* initially clean W(110) with 4.7 O atoms added per nm², recoil ejection of W from the surface, W kicked along the outward surface normal with 12.58 eV, bonded by 10 W-W and 2 W-O bonds, 1.15 Å beneath the topmost atom, 0.85 nm² supercell, T = 0 K, single trajectory: r2SCAN molecular dynamics normal kinetic energy of the W atom at 152.23 fs 1.19 eV, normal kinetic energy of the W atom at 206.23 fs 0.66 eV, normal kinetic energy of the W atom at 272.23 fs 0.44 eV